DFT results

Heusler YCu₂In
functional: DFT-LDA
DOS within ~0.2 eV of E_F: 0.357 states/eV per atom
average Fermi velocity: 6.851 10⁵ m/s